First-principles data

1. Y2Ir5P2 in P4/mmm, neutral Ir vacancy (12-fold site), 36-atom cell: LDA density of states within about 0.4 eV of the Fermi level 0.389 states/eV per atom